H-doped Σ5 (210)[001] symmetric tilt grain boundary of bcc Mo, one solute atom per 0.89 nm² by r2SCAN (remark: only its sign was checked against measurements) -> ΔW_sep per solute atom (Rice-Wang), as-cleaved solute site, negative for embrittlement -0.56 eV, change in work of separation per unit area (solute left in its as-cleaved position) -0.10 J/m2
O-decorated (213̄1) twin boundary in hcp Ru, one solute atom per 0.93 nm² by r2SCAN (remark: only its sign was checked against measurements; the host has moments that may be an artifact) -> ΔW_sep per solute atom (Rice-Wang), as-cleaved solute site, negative for embrittlement -2.27 eV, change in work of separation per unit area (solute left in its as-cleaved position) -0.39 J/m2
Sb replacing Si at the (103)[010] STGB in C11b WSi₂, one solute atom per 1.00 nm² by r2SCAN (remark: not checked against measurements) -> Rice-Wang ΔW_sep per solute, most favorable free-surface site on either side of the fracture (< 0 embrittling) -2.48 eV, W_sep(segregated) − W_sep(clean), solute at the lowest-energy site on either fracture surface -0.40 J/m2, surface binding energy of the solute with respect to a substitutional site in bulk WSi₂, most stable site on either fracture surface, negative for binding -2.92 eV
Ru at the Σ13 (431)[-111] symmetric tilt grain boundary in fcc Cu, one solute atom per 0.98 nm² by r2SCAN (remark: only its sign was checked against measurements) -> ΔW_sep per solute atom (Rice-Wang), as-cleaved solute site, negative for embrittlement 0.53 eV, change in work of separation per unit area (solute left in its as-cleaved position) 0.09 J/m2